Calculated properties

Formula	System	Functional	Remark	Result
clean GaAs(001)-c(4×4)α surface	reaction GaCl3(g) → GaCl2* + Cl* (dissociative adsorption; GaCl2 goes to the As atom and Cl to the Ga atom) at the two atoms of one dimer (bare Ga and bare As), the dimer is the middle one of its block, 1.28 nm² cell	RPBE//r2SCAN+rVV10	not checked against measurements	adsorption energy before reaction (negative if bound) -0.33 eV; reaction energy ΔE, separated reactants → product -0.12 eV
β-Si₃N₄(0001) surface with 6.0 NH₂/nm² and 6.0 NH/nm²	reaction N-H* + SiMe(OMe)3 → N-SiMe(OMe)2* + MeOH (first ligand exchange), 1.50 nm² cell	HSE06-D3(BJ)//r2SCAN+rVV10 with a ωB97M-V cluster correction	not checked against measurements	reactant adsorption energy (negative if bound) -0.69 eV; reaction energy after byproduct desorption, relative to the separated reactants -0.15 eV; reaction energy ΔE from non-interacting reactants to adsorbed products, desorption not included -0.27 eV; desorption energy E_des of the gaseous product 0.12 eV
hydroxylated α-cristobalite SiO₂(101) (single silanols, 4.9 OH/nm²)	reaction O-H* + Ti(C5Me5)(OMe)3 → O-Ti(C5Me5)(OMe)2* + MeOH (first ligand exchange), 1.63 nm² cell	rev-vdW-DF2//r2SCAN+rVV10	not checked against measurements	reactant adsorption energy (negative if bound) -1.17 eV; reaction energy after byproduct desorption, relative to the separated reactants -0.94 eV; E_rxn at the preferred site among those considered (non-interacting reactants to non-interacting products) -1.08 eV; reaction energy ΔE from non-interacting reactants to adsorbed products, desorption not included -1.39 eV; desorption energy E_des of the gaseous product 0.44 eV
clean Si(111)-2×2 with adatoms	reaction SnCl4(g) → SnCl3* + Cl* (dissociative adsorption; SnCl3 goes to the Si rest atom and Cl to the Si adatom) at an adatom and the nearest rest atom (bare Si and bare Si), 1.54 nm² cell	r2SCAN+rVV10	not checked against measurements	reactant adsorption energy (negative if bound) -1.55 eV; product energy relative to the isolated reactants -3.09 eV
hydroxyl-terminated hexagonal La₂O₃(0001) with a surface OH density of 10.0 nm⁻²	reaction O-H* + Zr(NMe2)4 → O-Zr(NMe2)3* + HNMe2 (first ligand exchange), 1.20 nm² cell	HSE06-D3(BJ)//r2SCAN+rVV10	not checked against measurements	adsorption energy before reaction (negative if bound) -2.29 eV; net reaction energy including product desorption, from separated reactants to separated products -2.61 eV; energy change from the separated reactants to the separated products, at the energetically preferred site found -2.62 eV; product-complex energy relative to the separated reactants (products adsorbed, not yet desorbed) -2.35 eV
bare cubic zinc-blende ZnS(110)	etch step ClF3(g) → ClF2 (on 1 S and 1 Zn) + F (on 1 Zn) (ClF3 breaking its Cl-F bond), 1.22 nm² cell	RPBE//r2SCAN+rVV10	not checked against measurements	adsorption energy before reaction (negative if bound) -0.46 eV; ΔE_rxn (separated reactants → product) -0.64 eV
otherwise bare GaSb(110)	reaction H2(g) + CH3* → H* + CH4(g) (exchange with a surface group; the molecule's H atom bonds to the surface group's C atom, and the rest of the molecule stays on the surface) at a surface Ga atom, a neighbouring Sb bears H, 1.58 nm² cell	rev-vdW-DF2//r2SCAN+rVV10	not checked against measurements	adsorption energy before reaction (negative if bound) -0.06 eV; net reaction energy including product desorption, from separated reactants to separated products -0.08 eV; energy change from the separated reactants to the separated products, at the energetically preferred site found -0.31 eV; product-complex energy relative to the separated reactants (products adsorbed, not yet desorbed) -0.24 eV; E_des of the gaseous product 0.16 eV
hydroxylated wurtzite ZnO(0001) (5.6 bridging OH nm⁻²)	reaction O-SnI3* + H2O → O-SnI2(OH)* + HI (co-reactant's ligand exchange; following O-H* + SnI4 → O-SnI3* + HI; the grafted Sn is bonded to two O of the surface; one surface proton has also moved), 1.08 nm² cell	rev-vdW-DF2//r2SCAN+rVV10	not checked against measurements; the polar slab has an unscreened field	adsorption energy before reaction (negative if bound) -1.21 eV; energy change from the separated reactants to the separated products, at the energetically preferred site found 0.94 eV
Cl/Si₀.₅Ge₀.₅(100)-(2×1) at a coverage of one Cl on each dimer atom	etch step (*Si)SiCl3 + HCl(g) → *SiH + SiCl4(g) (HCl breaking the last Si-Si back bond; once the site has reacted with 2 HCl), at the Si that starts bonded to Cl at 2.04, Cl at 2.04, Cl at 2.04 and Si at 2.38 Å, whose 2.38 Å bond breaks, 1.22 nm² cell	HSE06-D3(BJ)//r2SCAN+rVV10 with a ωB97M-V cluster correction	not checked against measurements; includes the strain of a crowded layer; one random arrangement of the alloy	reactant adsorption energy (negative if bound) -0.17 eV
otherwise clean GaP(001)(2×4) terminated by heterodimers	reaction PH3(g) + Cl* → PH2* + HCl(g) (exchange with a surface group; the molecule's H atom bonds to the surface group's Cl atom, and the rest of the molecule stays on the surface) at a surface Ga atom, a neighbouring P bears H, 2.36 nm² cell	rev-vdW-DF2//r2SCAN+rVV10	not checked against measurements	reactant adsorption energy (negative if bound) -0.63 eV; reaction energy after byproduct desorption, relative to the separated reactants 0.66 eV; reaction energy ΔE from non-interacting reactants to adsorbed products, desorption not included 0.42 eV; desorption energy E_des of the gaseous product 0.24 eV
hydroxylated α-Al₂O₃ (0001) with a bridging OH density of 15.3 nm⁻²	reaction O-SiH(NMe2)2* + H2O → O-SiH(NMe2)(OH)* + HNMe2 (co-reactant's ligand exchange; following O-H* + SiH(NMe2)3 → O-SiH(NMe2)2* + HNMe2; the grafted Si is bonded to one O of the surface), 1.37 nm² cell	rev-vdW-DF2//r2SCAN+rVV10	not checked against measurements	reactant adsorption energy (negative if bound) -0.66 eV; reaction energy after byproduct desorption, relative to the separated reactants -0.63 eV; reaction energy ΔE from non-interacting reactants to adsorbed products, desorption not included -1.26 eV; desorption energy E_des of the gaseous product 0.63 eV
Ge(111), with one H on each top Ge atom	etch step (*Ge)GeHF2 + HCl(g) → *GeH + GeHClF2(g) (HCl breaking the last Ge-Ge back bond), 1.25 nm² cell	rev-vdW-DF2//r2SCAN+rVV10	not checked against measurements	reactant adsorption energy (negative if bound) -0.26 eV; reaction energy ΔE_r (free reactants → free products) 0.07 eV; adsorbed product complex energy with respect to the isolated reactants -0.12 eV; desorption energy of the gas-phase product 0.18 eV
hydroxylated anatase TiO2(001), with 4.7 terminal OH per nm²	etch step *Ti + *OH + HF(g) → *Ti-F + H2O(g) (HF turning OH into H2O), 1.28 nm² cell	ωB97M-V//r2SCAN+rVV10	not checked against measurements	adsorption energy before reaction (negative if bound) -0.63 eV; most favorable ΔE_r among the sites examined, with reactants and products both at infinite separation -0.46 eV; final-state energy before desorption, relative to the separated reactants -0.26 eV
GaF₃(011̄2) + 1 GaF₃ unit	ligand transfer F* + SiCl4 → Cl* + SiFCl3, which hands Cl to the added Ga atom (originally bonded to 6 F), 2.01 nm² cell	r2SCAN+rVV10	not checked against measurements	adsorption energy before reaction (negative if bound) -0.71 eV; final-state energy before desorption, relative to the separated reactants -0.29 eV; E_rxn for the most stable form of the surface found, isolated reactants to isolated products -0.85 eV
hydroxylated β-Ga2O3(010), with 5.8 terminal OH and 5.8 bridging OH per nm²	reaction O-H* + Sn(OMe)4 → O-Sn(OMe)3* + MeOH (first ligand exchange), 1.37 nm² cell	r2SCAN+rVV10	not checked against measurements; other bonds change too	adsorption energy before reaction (negative if bound) -3.96 eV
diamond(100)-(2×1) with F on both atoms of every dimer, one each	etch step (*C)2CF2 + H(g) → (*C)CHF2 + *C• (H• breaking the C-C back bond; once the site has reacted with 1 F2), 1.01 nm² cell	ωB97M-V//r2SCAN+rVV10 with a CCSD(T) cluster correction	not checked against measurements	adsorption energy before reaction (negative if bound) -0.01 eV; ΔE_rxn (separated reactants → product) -2.06 eV